Calculated properties

Ti at the Σ9 (114)[1-10] symmetric tilt grain boundary in fcc Rh, 0.82 solute atoms per nm² | r2SCAN (remark: this method missed its lab check) | impurity segregation energy at its preferred segregation site, relative to its preferred site in bulk rhodium (negative if bound): -0.30 eV